DFT results

Within LDA, Zr₂HfSe₆ (No. 164) is found to have a density of states within about 0.2 eV of the Fermi level of 0.318 states/eV per atom.
Within r2SCAN, W3Re (Immm) (-0.8% uniaxial strain along [010]) is found to have a density of states within about 0.2 eV of the Fermi level of 0.578 states/eV per atom, a mean Fermi velocity of 6.504 10⁵ m/s, an energy relative to the unstrained cell of 1.402 meV/atom and a uniaxial stress, positive in tension of -3.407 GPa.
Within PBEsol, Ag₃Sb (No. 187) (biaxial ε∥ = +2%, (0001) plane) (remark: doubtful) is found to have a density of states within about 0.2 eV of the Fermi level of 0.370 states/eV per atom and a mean Fermi velocity of 9.200 10⁵ m/s.
Within LDA, AgMo (No. 123) is found to have a density of states within about 0.2 eV of the Fermi level of 0.644 states/eV per atom and a mean Fermi velocity of 6.126 10⁵ m/s.
Within MS2, AlCuAg (No. 156) (remark: doubtful: the k-mesh, or the interpolation on it, may be too coarse) is found to have a density of states within about 0.2 eV of the Fermi level of 0.292 states/eV per atom.
Ta₂AsP (No. 44) (under uniaxial strain of +1.5% in the [100] direction) was studied in PBE (remark: doubtful), where its density of states within about 0.2 eV of the Fermi level equals 0.137 states/eV per atom.
Within r²SCAN+rVV10, Al2Ga2N3As (P3m1) is found to have a density of states within about 0.2 eV of the Fermi level of 0.124 states/eV per atom.
ZrHf3Si4 (Pm) (-1.2% biaxial strain in the (001) plane) was studied in PBEsol, where its density of states within about 0.2 eV of the Fermi level equals 0.237 states/eV per atom.
Within LDA, WSiC₂ (No. 156) is found to have a density of states within about 0.2 eV of the Fermi level of 0.396 states/eV per atom.
Y₂PCl₃ (No. 123) was studied in LDA, where its density of states within about 0.2 eV of the Fermi level equals 0.252 states/eV per atom.
Within PBE, SbVC₂ (No. 186) is found to have a density of states within about 0.2 eV of the Fermi level of 0.590 states/eV per atom.
Within r²SCAN+SOC, PtCu3Sn4 (P2/m) (-2% biaxial strain in the (010) plane) (remark: doubtful) is found to have a density of states within about 0.2 eV of the Fermi level of 0.321 states/eV per atom.
cubic perovskite NbSrO₃ (under uniaxial strain of +2% in the [001] direction) was studied in PBE, where its density of states within about 0.2 eV of the Fermi level equals 0.256 states/eV per atom, its energy relative to the unstrained cell equals 4.075 meV/atom and its uniaxial stress, positive in tension equals 5.007 GPa.
FeB-type NiY (+1.6% biaxial strain in (001), no Poisson relaxation) was studied in rSCAN, where its density of states within about 0.2 eV of the Fermi level equals 0.711 states/eV per atom.
Within LDA (VWN), Au₂PtNi (No. 187) (fixed PdPtAu₂ cell) is found to have a density of states within about 0.2 eV of the Fermi level of 0.996 states/eV per atom, a mean Fermi velocity of 3.504 10⁵ m/s, a spin polarisation near the Fermi level of -52.46 % and a largest spin moment on one atom of 0.445 μB.
Within SCAN, Co3Ag3Sn2 (Pmm2) is found to have a density of states within about 0.2 eV of the Fermi level of 0.499 states/eV per atom, a spin polarisation near the Fermi level of -40.41 % and a largest spin moment on one atom of 1.840 μB.
AlBNP (No. 156) was studied in TPSS, where its density of states within about 0.2 eV of the Fermi level equals 0.203 states/eV per atom.
Within r2SCAN, Ti₅C₂N₃ (No. 166) (fixed Zr₅C₂N₃ cell) is found to have a density of states within about 0.2 eV of the Fermi level of 0.454 states/eV per atom.
ε-SnAg₃ (No. 59) (biaxial ε∥ = +1.5%, (001) plane) was studied in MS2, where its density of states within about 0.2 eV of the Fermi level equals 0.268 states/eV per atom.
Within r2SCAN, RuTiSr₂O₆ (No. 123) (biaxial ε∥ = -2.4%, (100) plane) is found to have a density of states within about 0.2 eV of the Fermi level of 0.154 states/eV per atom, a spin polarisation near the Fermi level of -75.58 %, a largest spin moment on one atom of 1.418 μB, an energy relative to the unstrained cell of 20.02 meV/atom and a mean in-plane stress, positive in tension of -11.36 GPa.
molybdenum phosphide (MoP) (No. 187) (biaxial ε∥ = -2.25%, (0001) plane) was studied in rSCAN, where its density of states within about 0.2 eV of the Fermi level equals 0.341 states/eV per atom, its mean Fermi velocity equals 6.863 10⁵ m/s, its energy relative to the unstrained cell equals 18.14 meV/atom and its mean in-plane stress, positive in tension equals -9.304 GPa.
WTaCO (No. 156) was studied in r2SCAN, where its density of states within about 0.2 eV of the Fermi level equals 0.768 states/eV per atom and its mean Fermi velocity equals 2.047 10⁵ m/s.
PbCdMnFe (No. 99) was studied in SCAN, where its density of states within about 0.2 eV of the Fermi level equals 0.481 states/eV per atom, its mean Fermi velocity equals 4.367 10⁵ m/s, its spin polarisation near the Fermi level equals -36.09 % and its largest spin moment on one atom equals 3.982 μB.
AuK₂F₄ (No. 12) was studied in optB88-vdW, where its density of states within about 0.2 eV of the Fermi level equals 0.520 states/eV per atom.